Calculated properties

formula	symmetry	functional	remark	configurational energy (Pmmm ordering taken as zero) [meV/atom]
monoclinic CsGeI₂Br	#5	LDA	doubtful: it includes the strain energy of another functional's geometry	9.115